Within PBEsol, Cs2CaI2Cl2 (I4/mmm) (remark: doubtful: the cell and its end members may not have kept one structure) is found to have a mixing energy relative to Cs2CaI4 and Cs2CaCl4 in the I4/mmm structure of 66.13 meV/atom.

Within PET-MAD-S 1.6 (machine-learned potential), Cs2CaI3Cl (Immm) (remark: doubtful: the cell and its end members may not have kept one structure) is found to have a mixing energy relative to Cs2CaI4 and Cs2CaCl4 in the I4/mmm structure of -19.11 meV/atom.

Cs2CaICl3 (Immm) was studied in HSE06 (remark: doubtful: the cell and its end members may not have kept one structure), where its mixing energy relative to Cs2CaI4 and Cs2CaCl4 in the I4/mmm structure equals 54.50 meV/atom.